First-principles data

Ga2O3 in C2/m, β-gallia-type structure, axes b < c < a, β = 104°, in tension along [010], other stresses relaxed by DFT-r2SCAN -> length of the most stretched Ga–O bond at 0% tensile strain 2.078 angstrom, length of the most stretched Ga–O bond at 1% tensile strain 2.092 angstrom, length of the most stretched Ga–O bond at 2.5% tensile strain 2.112 angstrom, length of the most stretched Ga–O bond at 5% tensile strain 2.147 angstrom, length of the most stretched Ga–O bond at 7.5% tensile strain 2.188 angstrom